{"compound": "tungsten(V) oxide (W2O5)", "space_group": "C2/c, No. 15", "system": "(001) plane strained biaxially by -3%", "method": "AM05", "density of states within about 0.4 eV of the Fermi level [states/eV per atom]": 0.292, "energy relative to the unstrained cell [meV/atom]": 20.73, "mean in-plane stress, positive in tension [GPa]": -9.042}
{"compound": "ordered Ga2Si0.75Ge0.25O", "space_group": "C2, No. 5", "system": "(100) plane strained biaxially by -1.5%", "method": "PBEsol", "density of states within about 0.4 eV of the Fermi level [states/eV per atom]": 0.100, "energy relative to the unstrained cell [meV/atom]": 3.883, "mean in-plane stress, positive in tension [GPa]": -2.435}
{"compound": "W3NbSSe7", "space_group": "P3m1, No. 156", "method": "v2-sregTM", "density of states within about 0.4 eV of the Fermi level [states/eV per atom]": 0.228}
{"compound": "MnFe6Ge6", "space_group": "P6/mmm", "system": "+2% uniaxial strain along [11-20]", "method": "r2SCAN", "density of states within about 0.4 eV of the Fermi level [states/eV per atom]": 0.456, "spin polarisation near the Fermi level [%]": -21.04, "largest spin moment on one atom [μB]": 3.955, "energy relative to the unstrained cell [meV/atom]": 3.525, "uniaxial stress, positive in tension [GPa]": 4.145}